DFT results

We ran ωB97M-V//ωB97X-D3(BJ) on the gas-phase dissociation ScCl3(AsH3)⁺ → ScCl2(AsH3)⁺ + Cl (remark: not checked against measurements) and found that its E_diss at 0 K is 1.66 eV.
When a pair of neutral Fe and Kr atoms in vacuum (lowest electronic state found, relative to the separated-atom limit) is calculated with scalar-relativistic LDA (remark: not checked against measurements), the E_int at R = 1.2 Å is 43.94 eV, the E_int at R = 1.3 Å is 28.37 eV, the E_int at R = 1.4 Å is 18.14 eV, the E_int at R = 1.5 Å is 11.53 eV, the E_int at R = 1.6 Å is 7.279 eV and the E_int at R = 1.8 Å is 2.851 eV.